Hf3ZrNb2N6 (P-6m2), neutral niobium antisite on the hafnium site (site 2 of 2), 48-atom simulation cell / HSE06 / density of electronic states g(E) within roughly 0.4 eV on either side of the Fermi level: 0.302 states/eV per atom
WOBr2I2 (C2/m) / vdW-DF-cx / B_0: 39 GPa
Ca2Pd6Sn (P-3), neutral calcium antisite on the palladium site, 27-site supercell, all Δμ = 0 relative to the elemental phases / PBEsol / ΔE_f: 0.0 eV
TaPdTe2 (P21/c) / LDA (remark: doubtful: it includes the strain energy of another functional's geometry) / formation energy: -0.3 eV per atom
Sc2SiSe (R-3m) / PBEsol / mean atomic volume: 20 Å^3/atom
(101) Sc3Ru2Co surface (P4/mmm), film thickness 11.9 Å / vdW-DF3-opt1 / work function φ: 3.7 eV
Sc3Rh2 (P-3m1), (0001) surface, 11.0 Å film / PBEsol / surface energy per unit area: 1.0 J m⁻²
(100) MgNiSi surface (P4/nmm), film thickness 3.8 Å / WC / density of electronic states g(E) within roughly 0.2 eV on either side of the Fermi level: 0.687 states/eV per atom